{"compound": "Pd2AgCuIn", "space_group": "R3m", "method": "HSEsol", "near-Fermi-level density of states (DOS, window half-width ≈ 0.2 eV) [states/eV per atom]": 0.309}
{"compound": "PtGdSi", "space_group": "I41md, tetragonal", "system": "(100)-oriented surface, 8.2 Å film", "method": "GGA-PBEsol", "near-Fermi-level density of states (DOS, window half-width ≈ 0.2 eV) [states/eV per atom]": 0.792, "spin polarization around the Fermi energy [%]": -3.98, "largest atomic spin magnetic moment [Bohr magnetons]": 6.998}